First-principles data

Crystal & Symmetry & System & Theory & Remark & Result \\
\hline
4H-SiC & - & C-site O, on the hexagonal site of C, net spin 0 μB at charge +2 and 1 μB at charge +1 & r²SCAN + one-dimensional multiphonon theory with HSE06 coupling & other routes probably dominate; such values missed their lab check badly, and real capture can be far faster & hole capture cross-section σ_p at 300 K via direct multiphonon emission, defect charge q = +1 before capture 2.8e-22 cm² \\
monoclinic HfO₂ & P2₁/c & Hf-site Co, net spin 4 μB at charge -1 and 3 μB at charge -2 & r²SCAN + one-dimensional multiphonon theory with HSE06 coupling & the host also self-traps holes; from an extrapolated curve; other routes probably dominate; depends on where the coupling is taken; such values missed their lab check badly, and real capture can be far faster & hole capture cross-section σ_p at 300 K via direct multiphonon emission, defect charge q = -2 before capture 3.4e-17 cm² \\